Calculated properties

formula	symmetry	system	lab value	functional	remark	result
WMoTe4	Pmmn, orthorhombic	-	-	PBE	doubtful: it includes the strain energy of another functional's geometry	formation energy -0.11 eV per atom
2H-tungsten(IV) telluride	-	2D sheet, 2-layer	WTe2 (1T'): band gap 0.06 eV (monolayer, film, epitaxial, approximate, spin-orbit gap, STS and ARPES)	HSE06@PBE	-	calculated band gap 1.43 eV